First-principles data

When ordered Mg₀.₅Cd₀.₅Te (P4/mmm, tetragonal) is calculated with PET-OMat-S (machine-learned potential), the mixing energy relative to CdTe and MgTe in the Fm3̄m structure is 12.99 meV/atom.